Computed values

compound, space group, method, remark, energy relative to the Imm2 phase [meV/atom]
SiGe, P6_3/mmc, PBEsol, doubtful: it includes the strain energy of another functional's geometry, 262.7